CaMnBrCl5 [P1] by r2SCAN+rVV10 → mean shortest distance from Br to any other atom 2.448 Å